DFT results

According to MGGAC, MnAlSi in I4/mmm (on the lattice of MnGaSi) has a density of states within about 0.2 eV of the Fermi energy of 0.411 states/eV per atom.
According to DFT (PBEsol), Al3AsPSb in P3m1 has a transverse elastic wave velocity in the polycrystal of 3.201 km s⁻¹ and a Debye temperature from elastic constants of 367.6 K.
According to rev-vdW-DF2, LaBiRuAlO6 in R3 has a V/N of 11.7 Å³/atom.
According to SevenNet-0 (machine-learned potential), CsLiMnTe2 in I-4m2 (+1.6% biaxial strain in the (001) plane, other dimensions held) (remark: not the ground state; without LO-TO splitting) has a top zone-centre optical mode of 257 cm⁻¹.